First-principles data

wurtzite AlN [P63mc], C on N's site next to Ti on Al's site, charge -1, spin 1/2, about Cs symmetry, nucleus: Al with 4 N at 1.85 to 1.91 Å, 3.14 Å from the atom with the most spin, mean of 2 alike / r2SCAN on HSE06 geometries / ²⁷Al quadrupolar coupling constant -3.65 MHz / Voronoi atomic spin population ρ 0.012 electrons
alpha-Al2O3 [R-3c], Nb on Al's site, charge +1, spin 1/2, about C1 symmetry, nucleus: Al with 6 O at 1.82 to 2.01 Å, 2.87 Å from the atom with the most spin / DD-PBE0 on HSE06 geometries / ²⁷Al quadrupolar coupling constant -2.64 MHz / Voronoi atomic spin population ρ 0.004 electrons